First-principles data

the gas-phase dissociative ionization e⁻ + AlH(nBu) → Al(nBu)⁺ + H + 2 e⁻; PBE0-D3(BJ)//ωB97X-D3(BJ) (remark: not checked against measurements); thermodynamic threshold energy at 0 K 9.08 eV
surface reaction Ni(cyclo[CCHCHCHCH])(CH2CHCH2)_ads → Ni(CH2CHCH2)_ads + cyclo[CCHCHCHCH]_ads on Ni(111); harmonic transition-state theory on optB88-vdW//rev-vdW-DF2 (remark: the same calculation in rev-vdW-DF2 missed its lab check on barriers; no saddle, and the path may rise further); log10 of the rate constant of the forward reaction in s⁻¹ at 200 °C 4.7; log10 of the rate constant of the forward reaction in s⁻¹ at 300 °C 6.4; log10 of the rate constant of the forward reaction in s⁻¹ at 400 °C 7.4; log10(k_rev/s⁻¹) at 300 °C, per site at unit coverages 13.0
HCl adsorbed on Si-terminated TaSi2(10-12); optB88-vdW//rev-vdW-DF2 (remark: the same calculation in rev-vdW-DF2 missed its lab check on binding energies); harmonic Gibbs free energy of adsorption at 10 Pa and 200 °C 0.68 eV; harmonic Gibbs free energy of adsorption at 10 Pa and 300 °C 0.87 eV; harmonic Gibbs free energy of adsorption at 10 Pa and 400 °C 1.06 eV
surface reaction BH2Cl_ads → BHCl_ads + H_ads on single-crystal Co(0001); RPBE//rev-vdW-DF2 (remark: not checked against measurements); reaction energy for separately adsorbed reactants and products -0.18 eV
Br + Os system (two neutral atoms in free space), μ < 0 if Os is δ−, lowest-energy electronic solution found; scalar-relativistic r2SCAN; net electric dipole at a pair distance of 1.4 Å -0.38 D; net electric dipole at a pair distance of 1.5 Å 0.29 D; net electric dipole at a pair distance of 1.6 Å 0.35 D; net electric dipole at a pair distance of 1.8 Å 0.54 D; net electric dipole at a pair distance of 2 Å 0.95 D; net electric dipole at a pair distance of 2.2 Å 1.57 D
bulk BaF2 (Fm-3m), etch reaction BaF2(s) + HI(g) → BaFI(g) + HF(g); r2SCAN+rVV10; energy of the overall reaction per atom removed 3.60 eV
β-trisilicon tetranitride, vacant Si site (Va_Si), charge 0, spin 1, about Cs symmetry, nucleus: N with 2 Si at 1.70 to 1.71 Å, with the most spin, mean of 2 alike; PBEsol on HSE06 geometries; isotropic hyperfine parameter A_iso of ¹⁴N 9.22 MHz; dipolar hyperfine coupling T of ¹⁴N (A∥ = A_iso + 2T) 13.1 MHz; ¹⁴N quadrupole coupling constant e²qQ/h 3.75 MHz; local spin population from Voronoi analysis 0.616 electrons
gas-phase dissociation InMe2(NHtBu) → InMe(NHtBu) + CH3; PBE0-D3(BJ)//ωB97X-D3(BJ) (remark: not checked against measurements); energy required to break the bond at T = 0 K 2.63 eV